vacuum-separated ZrO$_{2}$ (111) slab containing 5 cation planes and constructed from the cubic structure (space group Fm-3m), bare, held to its symmetry by one-shot HSE06 on r2SCAN+rVV10 orbitals and geometries (remark: this method missed its lab check; keeps its phase only while its symmetry is held; the k-mesh can miss a band edge) -> IE from the bulk valence band edge (two-face mean) 7.88 eV
a free-standing (001) film of 6 cation layers cut from monoclinic (P21/c) Hf0.5Zr0.5O2, Hf and Zr in alternate planes, with 2 × (O added as a peroxide) on each face per 27 Å² cell by HSE06 on r2SCAN+rVV10 geometries (remark: not checked against measurements; the k-mesh can miss a band edge) -> ionisation energy on the higher-vacuum-level side 8.49 eV, ionisation potential referenced to the lower of the two faces' vacuum levels 8.46 eV, electron affinity referenced to the higher of the slab's two vacuum levels 4.06 eV, electron affinity (EA) on the lower-vacuum-level side 4.03 eV, theoretical E$_{g}$ (counting any surface states) 4.43 eV
free-standing HfO$_{2}$ slab (parent phase: monoclinic P21/c, orientation: ($\bar{1}$11), cation layers: 5), with 1 H2O taken up on each face per 44 Å² cell by one-shot HSE06 on r2SCAN+rVV10 orbitals and geometries (remark: not checked against measurements; sensitive to the arrangement of H; the k-mesh can miss a band edge) -> two-surface average ionization energy (IE) 7.20 eV, mean electron affinity of the two faces 1.35 eV, theoretical E$_{g}$ (counting any surface states) 5.85 eV